Calculated properties

Calculations on a (001) slab of YZr₅Zn₆ (Immm) (film thickness 21.2 Å) with hybrid DFT (HSE06) yield an electron work function of 4.2 eV.
Calculations on iodine at the selenium position (I_Se) (site 4 of 4) in a sheet of Ge₆SnSe₈ (substitution level 1/16) with DFT (PBEsol) (remark: doubtful) yield an electron work function of 4.7 eV.
Calculations on the (110) surface of ThNiSi (I41md) (10.0 Å film) with hybrid DFT (HSE06) yield an electron work function of 3.5 eV.
Calculations on a (11-20) slab of ScSe (scandium monoselenide) (P-6m2) (film thickness 5.4 Å) with r²SCAN+rVV10 yield an electron work function of 3.2 eV.
With r²SCAN+rVV10, we obtain for a (10-10) slab of IrNi₂Sb₆ (P-31m) (film thickness 11.5 Å) an electron work function of 4.7 eV.
With DFT (PBEsol), we obtain for a (11-20) slab of Pd₂In₃ (P-3m1) (film thickness 6.8 Å) an electron work function of 4.4 eV.
With hybrid DFT (HSE06), we obtain for the (100) surface of Ru3Rh (Imm2) (4.0 Å film) an electron work function of 4.5 eV.
Calculations on the (010) surface of TaIr5 (Cmmm) (17.4 Å film) with hybrid DFT (HSE06) yield an electron work function of 5.0 eV.
With SOGGA, we obtain for the (010) surface of CuSbS (Pnma) (7.9 Å film) an electron work function of 4.7 eV.
With MS1, we obtain for a (11-20) slab of BaSr₂Cu (R-3m) (film thickness 10.9 Å) an electron work function of 2.4 eV.
Calculations on a (110) slab of BSi₂As (I-42d) (film thickness 7.2 Å) with hybrid DFT (HSE06) (remark: doubtful) yield an electron work function of 4.7 eV.
Calculations on the (100) surface of Pd8SbSe2 (C2/m) (13.9 Å film) with DFT (r2SCAN) yield an electron work function of 4.8 eV.
Calculations on a (110) slab of Ta₂MoPd (P4/mmm) (film thickness 6.9 Å) with hybrid DFT (HSE06) yield an electron work function of 4.6 eV.
With DFT (r2SCAN), we obtain for a (101) slab of NiGe₄ (P4/nbm) (film thickness 7.6 Å) an electron work function of 4.5 eV.
With TASK, we obtain for phosphorus at the oxygen position (P_O) in a sheet of HPbOI (with 16.7% phosphorus) (remark: doubtful) an electron work function of 4.9 eV.
With hybrid DFT (HSE06), we obtain for a (010) film of BaSi₂ (barium disilicide) (thickness of about 8 Å, with substitution of the outermost Ba by La) an electron work function of 4.0 eV.
Calculations on a (100) slab of Ta₆VFe (I4/mmm) (film thickness 6.7 Å) with GAM yield an electron work function of 4.5 eV.
Calculations on the (110) surface of Y2CoAg (P4/mmm) (7.1 Å film) with DFT (PBEsol) yield an electron work function of 3.4 eV.
With DFT (r2SCAN), we obtain for the (110) surface of Sr4Mg3Al (P4/mmm) (5.7 Å film) an electron work function of 2.6 eV.
With hybrid DFT (HSE06), we obtain for a sheet of SnAsTe₃ (R3m) (2L) an electron work function of 5.0 eV.
Calculations on a (110) slab of ScZrRuGa (P4mm) (film thickness 4.6 Å) with DFT (r2SCAN) yield an electron work function of 3.9 eV.
With DFT (PBEsol), we obtain for a (001) film of TiRh (ca. 8 Å thick) an electron work function of 4.5 eV.
Calculations on a (11-20) slab of NiAuSnSb (P3m1) (film thickness 6.2 Å) with DFT (r2SCAN) yield an electron work function of 4.7 eV.
With DFT (LDA), we obtain for a (10-10) slab of UPtIn (P-62m) (film thickness 18.9 Å) an electron work function of 3.6 eV.